Simulation summary

[vdW-DF-C09] BaMnSO (P21/m): largest local magnetic moment (spin contribution) = 4.110 μ_B